First-principles data

- Ba2Zn3 [P-3m1, No. 164]: PBEsol incompressibility 23 GPa